DFT results

With PBE, we obtain for InGa4P5 in I-4 (remark: doubtful: it includes the strain energy of another functional's geometry) an E_f of -0.4 eV atom⁻¹. With PBEsol, we obtain for the ordered AlP0.5As0.5(11-20) surface in #160 (5.9 Å thick film) an electron affinity χ of 5.2 eV.